Computed values

With PBE, we obtain for Ge4SSeTe2 (P2/m, #10) a Debye temperature from elastic wave velocities of 309.1 K.

Calculations on PtS-type platinum(II) oxide (in the unit cell of PdO) with HSE06 yield a calculated electronic band gap of 0.89 eV. Experiment gives PtO (phase not stated) a band gap of 1.3 eV (anodic passive film on the metal).

With PBEsol, we obtain for Sr2HfMnO6 (P4/mmm, #123) (P4/mmm starting geometry) (remark: not the ground state; doubtful) a density of states N(E) averaged over approximately EF ± 0.2 eV of 0.143 states/eV per atom and a spin polarisation in the vicinity of the Fermi level of 94.78 %.

Calculations on GaScBN3 (P3m1, #156) (in the unit cell of GaAlBN3) with mBJ yield a calculated smallest valence-to-conduction band gap at the same k-point of 3.831 eV.

Calculations on IrPt (R-3m, #166) with r2SCAN yield a density of states N(E) averaged over approximately EF ± 0.2 eV of 1.261 states/eV per atom, an average Fermi velocity of 5.032 10⁵ m/s and an energy relative to the Cmmm phase of -124.8 meV/atom.

With PBE0@PBE, we obtain for Zn2SO4 (P2/c, #13) ((001) in-plane biaxial strain of +1.5%, no out-of-plane cell relaxation) a calculated smallest valence-to-conduction band gap at the same k-point of 4.874 eV.

Calculations on AgCuCl2 (P3m1, #156) (biaxially strained by +1.2% in the (0001) plane) with PBE yield a mean atomic volume of 23.6 Å³/atom.

With HSE06@PBE, we obtain for a 2D form of tin monosulfide (SnS) a conduction band minimum below the vacuum level of 2.97 eV.

Calculations on TiOHCl (Pmm2) with LDA yield a net magnetization of 0.05 μ_B/atom.

With MACE-MPA-0 (machine-learned potential), we obtain for La2YTaO7 (Cmmm, #65) a lowest optical-branch frequency at the BZ center (negative for an imaginary mode) of -111.9 cm-1.

Calculations on Sc3InN4 (Pm-3m, #221) with PBEsol yield a ΔEf of -1.49 eV per atom.

With rigid-ion Morse (force field), we obtain for GeSi2O6 (C222) (+3% uniaxial strain along [001], other dimensions held) an E_strain of 7.401 meV/atom and a σ_uniaxial (tensile > 0) of 5.279 GPa.